Simulation summary

Formula  Case  Method  Remark  Removal energy (at the easiest site found, with any ligands taken from the surface) [eV]
initially unpassivated aluminum (110) surface with oxygen adsorbed to an areal density of 26.7 atoms/nm²  removal of one surface atom as Al(g), 0.90 nm² cell  r2SCAN+rVV10  not checked against measurements; a rebuilt layer, which a real surface needn't reach; an upper bound  5.72
Si(100) slab with Cl surface coverage of 13.5 atoms per square nanometre, built from the bare p(2×2) surface with buckled dimers  removal of one surface atom as SiCl2(g), 1.18 nm² cell  HSE06//r2SCAN+rVV10  not checked against measurements; a rebuilt layer, which a real surface needn't reach; an upper bound  1.32
Si0.5Ge0.5(100)(2×1) with one H per dimer atom, after H-to-F exchange of 1.6 H/nm²  removal of one surface atom as SiF(g), 1.23 nm² cell  rev-vdW-DF2//r2SCAN+rVV10  not checked against measurements; an upper bound; one random arrangement of the alloy  5.03